DFT results

According to r2SCAN, Tl5TiF9 [Pmc21] has a high-frequency dielectric constant of 3.39, a lowest zone-center optical phonon frequency of 20 cm-1, a frequency of the highest optical mode at the Γ point (LO–TO splitting included) of 606 cm-1 and a mean polar phonon frequency of 55 cm-1.